r²SCAN, quasi-harmonic to first order predicts that Lu2ZrO5 (lutetium zirconium oxide) [Cmcm, no. 63] has a thermal expansion coefficient along the c axis at 300 K calculated with r2SCAN of 5.1 ×10⁻⁶ K⁻¹.
r²SCAN, quasi-harmonic to first order gives Zn3BeSi2O8 [R3, no. 146] a thermal expansion coefficient along the c axis at 300 K calculated with r2SCAN of 2.5 ×10⁻⁶ K⁻¹.
r²SCAN, quasi-harmonic to first order gives orthorhombic PrScO3 a thermal expansion coefficient along the c axis at 300 K calculated with r2SCAN of 9.8 ×10⁻⁶ K⁻¹.
r²SCAN, quasi-harmonic to first order predicts that SrCaZr2O6 (strontium calcium zirconium oxide) [Pmc21, no. 26] has a thermal expansion coefficient along the c axis at 300 K calculated with r2SCAN of 1.7 ×10⁻⁶ K⁻¹.